compound  space group  theory  log moment slope with log volume  hydrostatic bulk modulus [GPa]
MnCo2GaC  P4/mmm  r²SCAN  1.84  143